Simulation summary

At the transition-state theory on r2SCAN+rVV10 level, the reaction H2S → SH* + H* (dissociative adsorption) on bare m-WO3(001) (1.08 nm² cell) (remark: this method missed its lab check on barriers) shows a log₁₀ of the first-order rate constant for reaction from the adsorbed state, in s⁻¹, at 300 °C of 4.2 and a log₁₀ of the first-order rate constant for reaction from the adsorbed state, in s⁻¹, at 400 °C of 5.3. According to transition-state theory on HSE06-D3(BJ)//r2SCAN+rVV10, the reaction Sn-O-H* + HfCl4 → Sn-O-HfCl3* + HCl (next cycle's ligand exchange; following O-H* + SnCl4 → O-SnCl3* + HCl and then O-SnCl3* + H2O → O-SnCl2(OH)* + HCl and then O-SnCl2(OH)* + H2O → O-SnCl(OH)2* + HCl and then O-SnCl(OH)2* + H2O → O-Sn(OH)3* + HCl; the grafted Sn is bonded to one O and one OH of the surface) on hydroxylated (101) surface of α-cristobalite SiO2, 4.9 OH nm⁻², all single silanols (1.63 nm² cell) (remark: r2SCAN+rVV10 missed its lab check on barriers; a lower path may exist; the products lie above the transition state; the starting surface has a lower form) has a log₁₀ of the first-order rate constant for reaction from the adsorbed state, in s⁻¹, at 100 °C of 1.1, a log₁₀ of the first-order rate constant for reaction from the adsorbed state, in s⁻¹, at 200 °C of 3.7, a log₁₀ of the first-order rate constant for reaction from the adsorbed state, in s⁻¹, at 300 °C of 5.4 and a log₁₀ of the first-order rate constant for reaction from the adsorbed state, in s⁻¹, at 400 °C of 6.6. At the transition-state theory on r2SCAN+rVV10 level, the reaction C3H7* → H* + C3H6(g) (β-hydride elimination; the group's β H atom goes to the Si atom that bore the alkyl) at the two atoms of one dimer (Si-C3H7 and Si-H) on otherwise H-terminated Si(001)-(2×1) (2.36 nm² cell) (remark: not checked against measurements) shows a decadic logarithm of the unimolecular rate constant in s⁻¹ for barrier crossing at 400 °C of -9.4, a decadic logarithm of the unimolecular rate constant in s⁻¹ for barrier crossing at 600 °C of -4.0, a decadic logarithm of the unimolecular rate constant in s⁻¹ for barrier crossing at 800 °C of -0.7 and a decadic logarithm of the unimolecular rate constant in s⁻¹ for barrier crossing at 1000 °C of 1.6. At the transition-state theory on rev-vdW-DF2//r2SCAN+rVV10 level, the reaction N-TiI3* + NH3 → N-TiI2(NH2)* + HI (co-reactant's ligand exchange; following N-H* + TiI4 → N-TiI3* + HI; the grafted Ti is bonded to one N and two NH of the surface) on TiN(111) capped by a complete NH layer occupying the next N layer's sites (0.93 nm² cell) (remark: r2SCAN+rVV10 missed its lab check on barriers; a higher saddle may lie on the way; the products lie above the transition state; the reference surface isn't in its lowest form) shows a log₁₀ of the first-order rate constant for reaction from the adsorbed state, in s⁻¹, at 300 °C of -1.7 and a log₁₀ of the first-order rate constant for reaction from the adsorbed state, in s⁻¹, at 400 °C of 0.4. According to transition-state theory on rev-vdW-DF2//r2SCAN+rVV10, the etch step *Al + *OH + HCl(g) → *Al-Cl + H2O(g) (HCl turning OH into H2O) on α-Al2O3(0001) hydroxylated to 5.1 terminal OH and 5.1 bridging OH per nm² (1.37 nm² cell) (remark: not checked against measurements; a barrierless path may exist; a higher saddle may lie on the way; the products lie above the transition state; the saddle covers only a later part of the step) has a barrier-crossing rate constant from the first point on the reaction path at 25 °C, expressed as log10(k/s⁻¹) of 10.9, a barrier-crossing rate constant from the first point on the reaction path at 250 °C, expressed as log10(k/s⁻¹) of 11.6 and a barrier-crossing rate constant from the first point on the reaction path at 600 °C, expressed as log10(k/s⁻¹) of 11.9. According to transition-state theory on rev-vdW-DF2//r2SCAN+rVV10, the reaction B(CH3)3(g) → B(CH3)2* + CH3* (dissociative adsorption) at two bonded surface atoms (bare Ge and bare Ge) on otherwise hydrogen-terminated Ge(110) surface (1.36 nm² cell) (remark: r2SCAN+rVV10 missed its lab check on barriers) has a log₁₀ of the first-order rate constant for reaction from the adsorbed state, in s⁻¹, at 300 °C of 4.8, a log₁₀ of the first-order rate constant for reaction from the adsorbed state, in s⁻¹, at 400 °C of 5.9 and a log₁₀ of the first-order rate constant for reaction from the adsorbed state, in s⁻¹, at 500 °C of 6.7. According to transition-state theory on HSE06-D3(BJ)//r2SCAN+rVV10, the reaction O-H* + AlMe2(OiPr) → O-AlMe(OiPr)* + CH4 (first ligand exchange) on (-111) surface of monoclinic ZrO2, hydroxylated with 4.5 bridging OH per nm² (1.33 nm² cell) (remark: r2SCAN+rVV10 missed its lab check on barriers) has a log10 of the first-order rate constant in s⁻¹ for barrier crossing from the adsorbed state at 100 °C of 5.2, a log10 of the first-order rate constant in s⁻¹ for barrier crossing from the adsorbed state at 200 °C of 6.9, a log10 of the first-order rate constant in s⁻¹ for barrier crossing from the adsorbed state at 300 °C of 8.0 and a log10 of the first-order rate constant in s⁻¹ for barrier crossing from the adsorbed state at 400 °C of 8.8. According to transition-state theory on rev-vdW-DF2//r2SCAN+rVV10, the etch step (*Si)SiCl3 + Cl(g) → *Si• + SiCl4(g) (Cl• breaking the last Si-Si back bond; once the site has reacted with 2 Cl2) on Si0.5Ge0.5(100) 2×1 with a single Cl bonded to each dimer atom (at a site where one Si atom starts bonded to Cl at 2.05, Cl at 2.06, Cl at 2.06, Si at 2.46 Å, 1.22 nm² cell) (remark: r2SCAN+rVV10 missed its lab check on barriers; includes the strain of a crowded layer; one random arrangement of the alloy; semilocal DFT tends to lower or remove radicals' barriers) has a log10 of the first-order rate constant in s⁻¹ for reaction of the adsorbed reactant at 25 °C of 7.2, a log10 of the first-order rate constant in s⁻¹ for reaction of the adsorbed reactant at 250 °C of 9.4 and a log10 of the first-order rate constant in s⁻¹ for reaction of the adsorbed reactant at 600 °C of 10.6. According to transition-state theory on HSE06-D3(BJ)//r2SCAN+rVV10, the etch step (*N)2(*NH)SiF + HF(g) + HF(g) → (*N)(*NH)SiF2 + *NH + HF(g) (HF breaking the Si-N back bond (to *N), with a second HF as the proton's relay) on amorphous Si3N4 functionalized with NH2 (4.3/nm²) and NH (4.3/nm²) (at the Si that starts bonded to F at 1.61, N at 1.70, N at 1.78 and N at 1.82 Å, whose 1.78 Å bond breaks, 1.16 nm² cell) (remark: r2SCAN+rVV10 missed its lab check on barriers; a higher saddle may lie on the way; a proton is already shared or passed in the adsorbed state; its edge-sharing tetrahedra may be unusually reactive; one patch of a glass that a learned potential made; one site of one small amorphous model; the surface is metastable, as it has a lower form) has a base-10 logarithm of the first-order rate constant in s⁻¹ for reaction of the adsorbed reactant at 25 °C of -15.8, a base-10 logarithm of the first-order rate constant in s⁻¹ for reaction of the adsorbed reactant at 250 °C of -3.5 and a base-10 logarithm of the first-order rate constant in s⁻¹ for reaction of the adsorbed reactant at 600 °C of 3.0. According to transition-state theory on r2SCAN+rVV10, the reaction O-H* + TiI4 → O-TiI3* + HI (first ligand exchange) on hydroxylated monoclinic HfO2(-111), with 2.3 terminal OH and 2.3 bridging OH per nm² (1.31 nm² cell) (remark: this method missed its lab check on barriers; a lower path may exist) has a log₁₀ of the barrier-crossing rate constant (s⁻¹) from an intermediate at 100 °C of 1.6, a log₁₀ of the barrier-crossing rate constant (s⁻¹) from an intermediate at 200 °C of 4.0, a log₁₀ of the barrier-crossing rate constant (s⁻¹) from an intermediate at 300 °C of 5.6 and a log₁₀ of the barrier-crossing rate constant (s⁻¹) from an intermediate at 400 °C of 6.7. At the transition-state theory on r2SCAN+rVV10 level, the etch step *AuF + *F → AuF2(g) (the Au is an adatom, and takes F from the terrace) on Au(111) at a terrace loading of 0.9 F/nm² (1.16 nm² cell) (remark: not checked against measurements; the products lie above the transition state) shows a log10(k [s⁻¹]) of the activated step at 25 °C of 7.6, a log10(k [s⁻¹]) of the activated step at 250 °C of 9.7 and a log10(k [s⁻¹]) of the activated step at 600 °C of 10.9. At the transition-state theory on r2SCAN+rVV10 level, the reaction O-H* + SnCl4 → O-SnCl3* + HCl (first ligand exchange) on hydroxylated bixbyite In2O3(111) (3.4 bridging OH nm⁻²) (1.78 nm² cell) (remark: this method missed its lab check on barriers; a lower path may exist; the products lie above the transition state) shows a log₁₀ of the first-order rate constant for reaction from the adsorbed state, in s⁻¹, at 100 °C of -4.5, a log₁₀ of the first-order rate constant for reaction from the adsorbed state, in s⁻¹, at 200 °C of -0.7, a log₁₀ of the first-order rate constant for reaction from the adsorbed state, in s⁻¹, at 300 °C of 1.8 and a log₁₀ of the first-order rate constant for reaction from the adsorbed state, in s⁻¹, at 400 °C of 3.5. According to transition-state theory on rev-vdW-DF2//r2SCAN+rVV10, the reaction B(C2H5)3(g) + NH2* → NH(B(C2H5)2)* + C2H6(g) (exchange with a surface group; the two bonds swap partners) at a surface Ga atom on otherwise H-terminated GaN(0001) (H on three top atoms in four, a neighbouring Ga bears H, 1.05 nm² cell) (remark: not checked against measurements; the surface rearranged as it relaxed) has a log10 k (s⁻¹) for barrier crossing starting from an intermediate, 700 °C of 6.4, a log10 k (s⁻¹) for barrier crossing starting from an intermediate, 900 °C of 7.7 and a log10 k (s⁻¹) for barrier crossing starting from an intermediate, 1100 °C of 8.6. According to transition-state theory on r2SCAN+rVV10, the reaction MeOH → OMe* + H* (dissociative adsorption) on W(110), with half a layer of O in threefold hollows (2×1) (1.13 nm² cell) (remark: this method missed its lab check on barriers) has a log₁₀ of the first-order rate constant for reaction from the adsorbed state, in s⁻¹, at 100 °C of 9.3, a log₁₀ of the first-order rate constant for reaction from the adsorbed state, in s⁻¹, at 200 °C of 10.1, a log₁₀ of the first-order rate constant for reaction from the adsorbed state, in s⁻¹, at 300 °C of 10.6 and a log₁₀ of the first-order rate constant for reaction from the adsorbed state, in s⁻¹, at 400 °C of 11.0. According to transition-state theory on HSE06-D3(BJ)//r2SCAN+rVV10, the ligand transfer F* + B(CH3)3 → CH3* + BF(CH3)2, which hands CH3 to a top In atom (originally bonded to 6 F) on InF3(01-12) (1.17 nm² cell) (remark: r2SCAN+rVV10 missed its lab check on barriers; the products lie above the transition state) has a log10 of the first-order rate constant in s⁻¹ for reaction of the adsorbed reactant at 150 °C of 11.8 and a log10 of the first-order rate constant in s⁻¹ for reaction of the adsorbed reactant at 250 °C of 12.1. At the transition-state theory on HSE06-D3(BJ)//r2SCAN+rVV10 level, the reaction SiH3* + H* → SiH4(g) (recombinative desorption) at two neighbouring top atoms (In-SiH3 and In-H) on otherwise H-terminated InN(0001) (H on three top atoms in four, 1.30 nm² cell) (remark: r2SCAN+rVV10 missed its lab check on barriers; its electronic state is in doubt) shows a common logarithm of the reaction rate constant over the barrier (s⁻¹) at T = 400 °C of 2.9, a common logarithm of the reaction rate constant over the barrier (s⁻¹) at T = 550 °C of 4.6 and a common logarithm of the reaction rate constant over the barrier (s⁻¹) at T = 700 °C of 5.8.